Computed values

[DFT (PBE)] Co3O4 in I41/amd, neutral O vacancy, 28-atom cell (remark: doubtful: the cells may be in different spin or electronic states, so their differences needn't come from the stated change): mean outward NN displacement Δr around the defect = -0.088 Å, largest atomic shift in the host crystal = 0.156 Å
[DFT (PBE)] trigonal Cd₃Zn₃S₄Se₂ in No. 156, neutral V_Se center (next to 3 Cd and 1 Zn), 36-site supercell: mean outward NN displacement Δr around the defect = -0.345 Å, largest atomic shift in the host crystal = 0.581 Å
[DFT (PBEsol)] orthorhombic Ti₂CuAl in No. 47, neutral Al_Cu center, 32-site supercell: mean outward NN displacement Δr around the defect = 0.023 Å, largest atomic shift in the host crystal = 0.071 Å
[r2SCAN meta-GGA] trigonal TaNbN in No. 157, neutral V_Ta center, 27-site supercell: mean outward NN displacement Δr around the defect = 0.052 Å, largest atomic shift in the host crystal = 0.158 Å
[DFT (PBEsol)] monoclinic In₂Ga₂AlAs₅ in No. 8, neutral In_As center (site 2 of 5), 30-site supercell: mean outward NN displacement Δr around the defect = 0.103 Å, largest atomic shift in the host crystal = 0.283 Å
[r2SCAN meta-GGA] zincblende Si₀.₅Ge₀.₅, neutral Si_Ge center, 32-site supercell: mean outward NN displacement Δr around the defect = -0.034 Å, largest atomic shift in the host crystal = 0.034 Å
[DFT (PBEsol)] rhombohedral Ti₃NbCN₃ in No. 160, neutral V_C center, 32-site supercell: mean outward NN displacement Δr around the defect = 0.069 Å, largest atomic shift in the host crystal = 0.085 Å
[r2SCAN meta-GGA] CoFe in P21/m, neutral Co-on-Fe antisite, 32-atom cell: mean outward NN displacement Δr around the defect = -0.007 Å, largest atomic shift in the host crystal = 0.023 Å
[DFT (PBEsol)] orthorhombic Ti₂CN in No. 59, neutral C_N center, 32-site supercell: mean outward NN displacement Δr around the defect = -0.008 Å, largest atomic shift in the host crystal = 0.016 Å
[PBE+D3(BJ)] trigonal NbWS₃Se in No. 156, neutral V_S center (site 2 of 3), 24-site supercell: mean outward NN displacement Δr around the defect = -0.042 Å, largest atomic shift in the host crystal = 0.046 Å
[DFT (PBE)] tetragonal LaPdGa₆ in No. 123, neutral V_La center, 32-site supercell: mean outward NN displacement Δr around the defect = -0.031 Å, largest atomic shift in the host crystal = 0.093 Å
[DFT (PBE)] R8 Ge, neutral V_Ge center (site 1 of 2), 32-site supercell: mean outward NN displacement Δr around the defect = -0.031 Å, largest atomic shift in the host crystal = 0.735 Å
[r2SCAN meta-GGA] Ti5CN4 in C2/m, neutral Ti vacancy (next to 1 C and 5 N), 30-atom cell: mean outward NN displacement Δr around the defect = 0.082 Å, largest atomic shift in the host crystal = 0.116 Å
[PBE+D3(BJ)] orthorhombic TaMo₃S₆Se₂ in No. 44, neutral V_S center (next to 3 Mo), 24-site supercell: mean outward NN displacement Δr around the defect = -0.021 Å, largest atomic shift in the host crystal = 0.043 Å
[DFT (PBE)] tetragonal TiPt₈ in No. 139, neutral Ti_Pt center (next to 11 Pt and 1 Ti), 27-site supercell: mean outward NN displacement Δr around the defect = -0.035 Å, largest atomic shift in the host crystal = 0.102 Å
[DFT (PBEsol)] Sc2In2AlN5 in R3m, neutral Al vacancy, 40-atom cell: mean outward NN displacement Δr around the defect = 0.146 Å, largest atomic shift in the host crystal = 0.178 Å
[DFT (PBE)] rhombohedral MgPtO₂ in No. 166, neutral V_Pt center, 28-site supercell: mean outward NN displacement Δr around the defect = 0.048 Å, largest atomic shift in the host crystal = 0.135 Å
[DFT (PBEsol)] trigonal In₅AlN₆ in No. 156, neutral Al_In center (site 5 of 5), 36-site supercell: mean outward NN displacement Δr around the defect = -0.207 Å, largest atomic shift in the host crystal = 0.226 Å
[DFT (PBE)] Ge3Si3N8 in Imm2, neutral Ge vacancy (4-fold site), 28-atom cell: mean outward NN displacement Δr around the defect = 0.235 Å, largest atomic shift in the host crystal = 0.389 Å
[DFT (PBEsol)] orthorhombic Sc₂InN₃ in No. 71, neutral V_N center (site 1 of 2), biaxial ε∥ = +2.4% in (001) ({110} in cubic indices), 30 atoms/cell: mean outward NN displacement Δr around the defect = 0.068 Å, largest atomic shift in the host crystal = 0.164 Å
[r2SCAN meta-GGA] ZrTi3N4 in Pm-3m, neutral Ti-on-Zr antisite, 32-atom cell: mean outward NN displacement Δr around the defect = -0.052 Å, largest atomic shift in the host crystal = 0.052 Å
[DFT (PBEsol)] tetragonal AlPO₄ in No. 82, neutral Al_P center, -1% biaxial strain in the (001) plane, 30-atom supercell: mean outward NN displacement Δr around the defect = 0.182 Å, largest atomic shift in the host crystal = 0.279 Å
[DFT (PBEsol)] theta-Al₂O₃, neutral V_Al center (6-fold site), 30-site supercell: mean outward NN displacement Δr around the defect = 0.208 Å, largest atomic shift in the host crystal = 0.376 Å
[DFT (PBEsol)] tetragonal Ti₂TaNbRu₄ in No. 123, neutral Ti_Nb center, 32-site supercell: mean outward NN displacement Δr around the defect = -0.025 Å, largest atomic shift in the host crystal = 0.025 Å